Calculated properties

When Ag₂Te₃Se₄ in C2/c, #15 is calculated with r2SCAN+rVV10, the distance between the nearest tellurium and selenium atoms is 2.51 angstrom and the distance between the nearest silver and selenium atoms is 2.66 angstrom.

When TlTiVCl6 in C2/c is calculated with r2SCAN+U+rVV10, the formation energy is -1.63 eV/atom.

We ran DFT-r2SCAN on IrTi₃Zr₂ in P6₃/mmc, #194 and found that its volume is 18.3 Å3/atom.

When Sn₄As₃Se in C2/m, #12 is calculated with r2SCAN+rVV10, the B0 is 70 GPa.

We ran DFT-r2SCAN on Cu₂Pt₃Cr in Cmmm, #65 and found that its average atomic basin volume of chromium from Bader analysis is 9.5 Å^3, its average atomic basin volume of platinum from Bader analysis is 17.4 Å^3 and its average atomic basin volume of copper from Bader analysis is 10.3 Å^3.

We ran GW (G0W0@r2SCAN) on SrGeP₂O₈ in C2/c, #15 and found that its theoretical energy band gap is 8.03 eV.

We ran r2SCAN+rVV10 on RaCs₆Cl₈ in Fm3̄m, #225 and found that its distance between the nearest radium and chlorine atoms is 3.13 angstrom and its distance between the nearest cesium and chlorine atoms is 3.47 angstrom.

We ran DFT-HSE06 on Tl2WO4 in P-3m1 and found that its theoretical smallest direct gap is 4.41 eV, its theoretical Eg (with SOC) is 4.00 eV and its theoretical spin-orbit-corrected direct band-gap energy is 4.22 eV.

When Ti₁₂Bi₁₃La₃O₄₈ in P1, #1 is calculated with DFT-r2SCAN, the formation energy is -2.56 eV/atom.

We ran DFT-r2SCAN on IrNi₂Ti in P4/mmm, #123 and found that its net magnetization is 0.15 T and its spin polarization at the Fermi level is -56 %.

We ran r2SCAN+rVV10 on BiMnRb in P4/nmm, #129 and found that its average atomic basin volume of rubidium from Bader analysis is 31.3 Å^3, its average atomic basin volume of manganese from Bader analysis is 18.4 Å^3 and its average atomic basin volume of bismuth from Bader analysis is 48.9 Å^3.

When Ga₂CuNi₂ in P4/mbm, #127 is calculated with DFT-r2SCAN, the mean ε2 over 800–2500 nm (interband only, no Drude term) is 17.